DFT results

In3TeS3 (space group I-43m), (1 0 0) face / DFT (r2SCAN) (remark: on (100), O next to In, H to Te, at a higher saddle than the lowest, with the bond at 1.79 Å) / ETS for H2O dissociation in r2SCAN: 0.649 eV
molybdenum boride (MoB3) (space group R-3m), (01-12) face / DFT (r2SCAN) (remark: on (01−12), O nearest to B and Mo, H to B, at a higher saddle than the lowest, with the bond at 1.13 Å) / ETS for H2O dissociation in r2SCAN: -0.591 eV